{"formula": "Cs2TlSn2Br7", "sg": "I4/mmm", "xc": "r2SCAN+rVV10", "mean Bader charge on cesium atoms [e]": 0.87, "mean Bader charge on thallium atoms [e]": 0.81, "mean Bader charge on tin atoms [e]": 1.17, "mean Bader charge on bromine atoms [e]": -0.70}